When Ba3ZrTi2Se9 (#99) is calculated with DFT (PBEsol), the calculated band gap is 0.00 eV. We ran mBJ on Li3Bi (#194) and found that its calculated band gap is 1.10 eV. As measured, Li3Bi (Fm-3m) has a band gap of 0.7 eV (thermal gap). When Cd6SSe5 (#156) is calculated with HSE06@PBE, the calculated band gap is 1.47 eV. When InGaSeTe (#187) (under biaxial strain of -0.5% in the (0001) plane) is calculated with PBE+D3(BJ), the calculated band gap is 0.00 eV. When Cd2AsBr (#187) (constrained to the Cd2AsI lattice) is calculated with rev-vdW-DF2, the calculated band gap is 0.00 eV. When CdZnSnGeO6 (#146) is calculated with HSE06@PBE, the calculated band gap is 3.17 eV. When a freestanding sheet of C (under an in-plane biaxial strain of +4.8%) is calculated with TPSS, the calculated band gap is 0.00 eV. We ran DFT-LDA on YAlO3 (#155) (uniaxial ε_[0001] = -3%, ε⊥ = 0) and found that its calculated band gap is 3.98 eV. When ordered Sn0.125Ge0.125Si0.75 (#111) is calculated with rev-vdW-DF2, the calculated band gap is 0.24 eV. When BC2P (#17) (uniaxial strain ∥ [100]: -1.2%) is calculated with GLLB-SC, the calculated band gap is 1.37 eV. When CoAgInSb (Pmn21) (on the lattice of CoAgAlSb) is calculated with r²SCAN+rVV10, the calculated band gap is 0.00 eV. When SnSi2O6 (C222) (on the lattice of TiSi2O6) is calculated with HSEsol, the calculated band gap is 4.99 eV. We ran DFT (PBE) on SrCaTi2O6 (#123) and found that its calculated band gap is 1.83 eV. When AuNbP2 (#166) is calculated with DFT-LDA, the calculated band gap is 0.00 eV. We ran DFT-LDA on YAu2Tl (#225) and found that its calculated band gap is 0.00 eV. We ran HSE06@PBE on ZrS2 (#60) and found that its calculated band gap is 1.59 eV. When ZrS2 (P-3m1) is measured, the band gap is 1.7 eV. We ran DFT (PBE) on a freestanding sheet of SnSe and found that its calculated band gap is 0.99 eV. We ran PW91 on Ta2MoVC4 (#12) and found that its calculated band gap is 0.00 eV. We ran DFT (r2SCAN) on vacancy-ordered double perovskite Cs2PbCl6 and found that its calculated band gap is 1.64 eV. We ran DFT (PBE) on ordered HgSe0.5Te0.5 (#115) ([110]–[001] shear strain: +3.6%) and found that its calculated band gap is 0.00 eV. When coesite (SiO2) (#15) ((001) in-plane biaxial strain of -4.5%, no out-of-plane cell relaxation) is calculated with HSE06@PBE, the calculated band gap is 8.08 eV. Experiment gives unstrained SiO2 (phase not stated) a band gap of 9.0 eV (indirect). We ran HSE06@PBE on HfZrO4 (Cmmm) (+2.25% shear strain between [100] and [010]) and found that its calculated band gap is 5.55 eV. We ran BLYP on a freestanding sheet of NbWTe4 (under an in-plane biaxial strain of +3%) and found that its calculated band gap is 0.00 eV. When BaPbZr2O6 (Pmm2) (+3% biaxial strain in the (100) plane, other dimensions held) is calculated with DFT (r2SCAN), the calculated band gap is 3.88 eV.